First-principles data

LaSnS in P4/nmm, #129 by r²SCAN+rVV10 => stiffness matrix element C11 132 GPa, stiffness matrix element C12 64.8 GPa, stiffness matrix element C13 31.5 GPa, stiffness matrix element C33 123 GPa, stiffness matrix element C44 29.2 GPa, stiffness matrix element C66 69.0 GPa
K2HgAuCl6 in C2/m, #12 by r²SCAN+rVV10 => mean atomic spin moment of gold including its induced spin density 1 μ_B
Sc3CuGa3 in C2/m, #12 by r2SCAN meta-GGA => d_NN(Cu–Ga) 2.39 Å, minimum Ga–Ga interatomic distance 2.50 Å, d_NN(Sc–Ga) 2.83 Å
NiZr2Se6 in C2/m, #12 by r²SCAN+rVV10 => average Bader charge of Ni 0.26 e, average Bader charge of Zr 1.92 e, average Bader charge of Se -0.68 e
ZrSnBi in P4/nmm, #129 by r²SCAN+rVV10 => minimum Sn–Sn interatomic distance 2.89 Å, d_NN(Zr–Bi) 3.08 Å
NbCrMnAl in F-43m by r2SCAN meta-GGA => magnetic moment at the Nb site -0.53 μ_B, magnetic moment at the Cr site 2.44 μ_B, magnetic moment at the Mn site 1.16 μ_B, magnetic moment at the Al site -0.05 μ_B
La4RuRh2 in C2/m, #12 by r2SCAN meta-GGA => principal component of the electric field gradient at the ruthenium site -6.67 ×10²¹ V/m², EFG asymmetry (Ru) 0.90, Ru quadrupolar coupling magnitude 74.2 MHz, Ru NQR frequency ν_NQR (highest line) 20.0 MHz, principal component of the electric field gradient at the rhodium site -12.7 ×10²¹ V/m², EFG asymmetry (Rh) 0.70
KTeO2F in P21/c, #14 by r2SCAN meta-GGA => m_e* (2° from [100]) 2.7 m0, m_e* along b 6.7 m0, electron mass 2° off the ab-plane normal 17 m0
Zr2Rh2Al in Immm, #71 by r2SCAN meta-GGA => Zr-4d N(E_F) per eV per Zr atom 1.15, Rh-4d N(E_F) per eV per Rh atom 0.33, Al-3p N(E_F) per eV per Al atom 0.46
RbTbSeS in R3m, #160 by r²SCAN+rVV10 shifted to the HSE06 gap (remark: 4f levels left out) => absorption threshold for vertical transitions at α = 1 μm⁻¹ 3.57 eV, calculated E_onset − E_g 0.75 eV, absorption threshold for vertical transitions at α = 10 μm⁻¹ 3.69 eV, linear absorption coefficient (direct transitions, 589 nm) 0.00 per μm, ideal solar cell efficiency for a 0.5 μm thick absorber with direct absorption only 0.7 %
In8GaBi2 in Immm, #71 by r2SCAN meta-GGA => real part of the relative permittivity at 633 nm -34, imaginary part of the dielectric constant at a wavelength of 633 nm 23
Cs4Sn2Te7 in C2/c, #15 by r²SCAN+rVV10 => E above hull 6 meV per atom, atomisation energy per atom 2.94 eV/atom, ρ 4.66 g/cc, ΔH_f (incl. SOC) -0.819 eV/atom [lab value: Cs4Sn2Te7 (monoclinic): density = 4.62 g/cm³ (directly measured)]